Calculated properties

GW (G0W0@PBEsol) gives Cs3H2F in No. 63 a spectral reflectance at 589 nm of 5.411 %, a RI at 589 nm of 1.606, an imaginary part of the refractive index at 589 nm of 0.000, a RI at 193 nm of 1.680 and an imaginary part of the refractive index at 193 nm of 0.378.
PBEsol gives Ta2Mo5 in No. 166 a spectral reflectance at 589 nm of 60.49 %, a RI at 589 nm of 3.761, an imaginary part of the refractive index at 589 nm of 3.925, a RI at 193 nm of 0.990 and an imaginary part of the refractive index at 193 nm of 3.079.
PBEsol predicts that pyrite-type PbO2 (under biaxial strain of -1% in the (001) plane) has a strain energy Es of 1.836 meV/atom and an average in-plane stress (σxx + σyy)/2 (tensile > 0) of -2.114 GPa.
PBEsol gives Cu2HgZrS2Te2 in C2 a formation energy from the elements of -0.4 eV/atom.
r²SCAN predicts that Al3N2P in No. 36 (lattice fixed to that of Ga3N2P) (remark: doubtful) has a hole effective mass mh* harmonically averaged over directions of 2.243 mₑ.
PBEsol predicts that RbLiPb2S3 in Cm (remark: without LO-TO splitting) has a highest optical phonon frequency at Γ of 393 cm⁻¹.
HSE06+D3(BJ) predicts that NbTe2 in No. 194 (under biaxial strain of +2% in the (0001) plane) has an electronic DOS in a window of about ±0.4 eV centered on the Fermi energy of 0.561 states/eV per atom.
r²SCAN predicts that Sc2Sn in No. 129 has a formation energy from the elements of -0.7 eV/atom.